When the reaction O-H* + Ta(NtBu)(NMe2)3 → O-Ta(NtBu)(NMe2)2* + HNMe2 (Ta(NtBu)(NMe2)3 = (tert-butylimido)tris(dimethylamido)tantalum) at a full inhibitor layer of (dimethylamino)trimethylsilane (bound by SiMe3(NMe2) + H* → SiC3H9* + C2H7N; 2.8 per nm²), less one molecule per cell, on amorphous SiO2 with 4.1 OH per nm² (1.45 nm² cell) is calculated with r2SCAN+rVV10 (remark: not checked against measurements; includes a rearrangement of the surface; one patch of a glass that a learned potential made; the slab has a lower form), the E_TS(inhibited) − E_TS(uninhibited), each at its best site is 0.46 eV.

We ran HSE06-D3(BJ)//r2SCAN+rVV10 on the reaction Ru(tmm)(CO)3 → Ru(tmm)(CO)2* + CO (Ru(tmm)(CO)3 = tricarbonyl(trimethylenemethane)ruthenium) at a full inhibitor layer of 3-hexyne (bound by hexyne + H* → C6H11*; 2.7 per nm²), less one molecule per cell, on amorphous MoO3 with 4.1 OH per nm² (a model of molybdenum's native oxide) (1.46 nm² cell) (remark: not checked against measurements; an unconfirmed saddle; one patch of a glass that a learned potential made) and found that its E_TS(inhibited) − E_TS(uninhibited), each at its best site is 0.21 eV.

We ran rev-vdW-DF2//r2SCAN+rVV10 on the reaction MoF6 → MoF5* + F* at a full inhibitor layer of ethanol (bound by EtOH + OH* → C2H5O* + H2O; 5.4 per nm²) on a-Al2O3 with an OH site density of 7.2 sites/nm² (1.11 nm² cell) (remark: not checked against measurements; one patch of a glass that a learned potential made; the slab has a lower form) and found that its E_TS(inhibited) − E_TS(uninhibited), each at its best site is 1.06 eV.

We ran r2SCAN+rVV10 on the reaction Hf(NMe2)4 → Hf(NMe2)3* + NMe2* (Hf(NMe2)4 = tetrakis(dimethylamido)hafnium) at a full inhibitor layer of acetic acid (bound by AcOH → C2H3O2* + ½ H2; 5.2 per nm²), less one molecule per cell, on bare cubic-phase TaN(100) with a distortion (1.54 nm² cell) (remark: not checked against measurements; an unconfirmed saddle; the ideal slab's distortion is peculiar to this cell) and found that its E_TS(inhibited) − E_TS(uninhibited), each at its best site is 4.53 eV.